Calculated properties

hydroxylated wz-ZnO(0001) (5.6 μ-OH nm⁻²), Si atom (bonded to 3 H and Si) of intact adsorbed Si2H6, coverage 0.92 per nm² by r2SCAN ΔSCF on r2SCAN+rVV10 geometries (remark: its lab check passed, but had no case like this; the slab has an unscreened polarization field; the slab's own field lowers the top's lines by roughly 0.2 eV against the substrate's; at best metastable, as a reacted form is lower; a bond of the surface opens) -> Si 2p3/2 BE (vs. E<sub>vac</sub> of the adsorbate-free surface, one-point calibration to experiment) 103.24 eV
extra Ti atom in organosilicate glass (SiCOH), CH<sub>2</sub> bridge fraction 25%, charge +2, mean over cells' lowest sites by r2SCAN (remark: the glass is a bond-switching model) -> Bader charge on the Ti atom 1.61 e, M<sub>tot</sub> 2 Bohr magnetons
beta-Si3N4 (P63/m), interstitial B by G₀W₀@r2SCAN + r2SCAN relaxation energies (remark: a lower state may be missing; the guest may have taken a host atom's site; an unsure finite-size correction; the host's gap may be too narrow; not converged with the cell's size; not checked against measurements) -> ε(3-/4-) − E<sub>v</sub> 5.62 eV
w-aluminium nitride, C-for-N substitution (C<sub>N</sub>), charge +4, Cs symmetry, local vibrational mode: the only one, mainly a stretch of N-C by PBEsol at r2SCAN's lattice -> harm. freq. 1409 cm-1
clean monoclinic HfO<sub>2</sub>(-111) surface, Si atom (bonded to 3 Cl and Si, and to O of the surface) of intact adsorbed Si2Cl6, coverage 0.76 per nm² by PBEsol ΔSCF on r2SCAN+rVV10 geometries (remark: not checked against measurements; at best metastable, as a reacted form is lower) -> Si 2p3/2 binding energy shift relative to Si bonded to 3 Cl and Si in gas-phase Si<sub>2</sub>Cl<sub>6</sub> -1.70 eV
hexagonal La2O3 (P-3m1), Hf on La's site next to N on O's site, charge +1, spin 1/2, on the O site with 6 La at a mean 2.73 Å, about C1 symmetry, nucleus: La with 6 O at 2.35 to 2.75 Å and 1 N at 2.82 Å, 2.82 Å from the atom with the most spin by HSE06 (remark: this charge is never the stable one) -> Voronoi spin population of the atom 0.013 electrons, integrated s spin density inside the atomic PAW sphere 0.001 electrons, p contribution to the site's PAW-sphere spin magnetisation 0.005 electrons, d contribution to the site's PAW-sphere spin magnetisation 0.001 electrons, N<sub>f</sub>↑ − N<sub>f</sub>↓ in the atom's PAW sphere 0.003 electrons
corundum (aluminum(III) oxide), Mg–Si complex (Mg<sub>Al</sub>–Si<sub>Al</sub>), charge -1, spin 1/2, about C1 symmetry, nucleus: O with 3 Al at 1.79 to 1.92 Å, 2.32 Å from the atom with the most spin by HSE06 (remark: this charge is never the stable one) -> ¹⁷O principal hyperfine coupling constant (smallest in magnitude) -79.9 MHz, ¹⁷O principal hyperfine coupling constant (middle by magnitude) -80.0 MHz, ¹⁷O A-tensor eigenvalue of largest magnitude -113 MHz, core correction A<sub>1c</sub> to the ¹⁷O Fermi-contact hyperfine coupling 7.62 MHz
F-43m AlP host with carbon incorporated at 1.56% of the phosphorus lattice positions (3.8×10²⁰ cm⁻³), periodic array of neutral dopants, at the undoped r2SCAN lattice, no spin-orbit coupling by LAK on r2SCAN geometries (remark: the same calculation in HSE06 missed its lab check) -> calculated host band gap change from the same number of free holes alone (jellium countercharge, no dopant atoms) 0.013 eV, optical mass m<sub>opt</sub> with the acceptors replaced by host atoms and jellium at the same hole count 0.661 mₑ, bare plasma energy of the undoped host with the same number of holes in jellium 0.890 eV
indium gallium oxide (amorphous, 2 In per 1 Ga), O atom (bonded to 2 In and 1 Ga at 1.83 to 2.20 Å), defect-free, quenched sample 7 by HSE06 on r2SCAN geometries (remark: such values missed their lab check; a learned potential made the glass) -> ¹⁷O NMR quadrupolar coupling parameter C_Q 4.90 MHz
an S vacancy with added 2 H near the interface of amorphous HfO2 on monolayer WS2, 1.5 Å into the monolayer WS2 from interface 1 by HISS (remark: one site in one model; the passivant doesn't stay bonded at the defect; its depth differs with its charge; not checked against measurements) -> ΔE<sub>rxn</sub> for passivation against H<sub>2</sub> molecules at a mid-gap E<sub>F</sub> of monolayer WS<sub>2</sub> (negative exothermic) -2.01 eV
alpha-quartz silicon(IV) oxide (P3<sub>2</sub>21), Al–Sn complex (Al<sub>Si</sub>–Sn<sub>Si</sub>), charge +1, spin 1, about C1 symmetry, nucleus: O with 2 Si at 1.59 to 1.64 Å, 4.72 Å from the atom with the most spin by DD-PBE0 on HSE06 geometries (remark: HSE06, which gave the structure, may spread the hole too far) -> isotropic part of the ¹⁷O hyperfine tensor -7.36 MHz, uniaxial hyperfine constant b of the oxygen-17 nucleus (A∥ = a + 2b) -5.19 MHz, ¹⁷O C<sub>Q</sub> -5.15 MHz, Voronoi spin population of the atom 0.052 electrons
TiN(001)/P4mm-KNbO<sub>3</sub>(001)/TiN(001) capacitor under short-circuit boundary conditions, 17 cation planes thick, ending in KO, rock-salt TiN strained to fit the film, started as one domain, polarity named as it started by PBEsol on r2SCAN+rVV10 geometries (remark: not checked against measurements; the electrode is strained by up to 6.0%; the film split into two opposed domains, so its polarization and field are only means; carriers spilled into the film in r2SCAN+rVV10, so barriers and fields reflect a pinned band edge, not the interface; rough, as the potential in the film isn't linear) -> internal electric field along the film normal (positive along the polarization) 0.0 MV/cm
aqueous Sn(OH)<sub>3</sub>-OSn(OH)<sub>3</sub> + H<sub>3</sub>PO<sub>4</sub> reaction (Sn–O cleavage, SnO<sub>2</sub> cluster model), 1 further explicit water, etchant at 1 mol/L, a path on which the metal first binds the new group by ωB97M-V/C-PCM//B3LYP-D4 (remark: this method missed its lab check; the change with temperature is unreliable; rough, as its top isn't a saddle; the metal has fewer neighbors than in many solids, so may react far more easily than its film; the metal may hold too few waters; ωB97M-V's barriers on metals are below measured ones; forms with a further bridge, which can be much lower, were left out) -> lg(k/s⁻¹) per bond from Eyring theory at 80 °C and c(etchant) = 1 mol/L 2.4, lg(k/s⁻¹) per bond from Eyring theory at 160 °C and c(etchant) = 1 mol/L 4.4
removal of NiPr<sub>2</sub> from gaseous TeH(NiPr<sub>2</sub>) to leave TeH by CCSD(T)//ωB97X-D3(BJ) (remark: not checked against measurements) -> energy required to break the bond at T = 0 K 1.63 eV
interstitial H near the interface of amorphous Al2O3 on β-Ga2O3(-201), 4.2 Å into the amorphous Al2O3 from interface 2, bonded to 1 O at charge +1, bonded to 2 Al at charge -1 by HSE06 (remark: one site in one model; a metastable level; its depth differs with its charge; this method missed its lab check; includes rebonding) -> vertical level above valence band of β-Ga2O3 (charge -1 to 0) 0.97 eV, E(q = 0, geometry of q = -1) − E(q = 0, relaxed geometry) 2.43 eV, ΔQ between the relaxed geometries of charge states 0 and -1 5.2 amu^½ Å
H<sub>2</sub>O<sub>2</sub>(ads) → OOH(ads) + H(ads) on Rh(111) with 1.3 nm⁻² of preadsorbed hexafluoroacetylacetonate, 1.57 nm² cell, hfac: hexafluoroacetylacetonate by RPBE//rev-vdW-DF2 (remark: any barrier to entering the layer is left out; only an estimate, as no saddle converged; a reactant or product has no intact minimum) -> transition-state energy referenced to the vapour-phase reactant 0.76 eV